Simulation summary

The etch step (*O)2Si(OH)2 + HCl(g) + H2O(g) → (*O)2SiCl(OH) + H2O(g) + H2O(g) (HCl replacing OH, with H2O as the proton's relay) on α-quartz SiO2(0001) with 9.7 geminal silanols per nm² (1.44 nm² cell) was studied in r2SCAN+rVV10 (remark: the saddle covers only a later part of the step), where its lower bound on the transition state's imaginary frequency equals 69 cm-1.
The etch step (*Si)2(*SiH)SiH + HF(g) + H2O(g) → (*Si)(*SiH)SiHF + *SiH + H2O(g) (HF breaking the Si-Si back bond, with H2O as the proton's relay) on silicon (100)-(2×1) with a single hydrogen on each dimer atom (surface unit cell of 1.18 nm²) was studied in r2SCAN+rVV10, where its lower bound on the transition state's imaginary frequency equals 139 cm-1.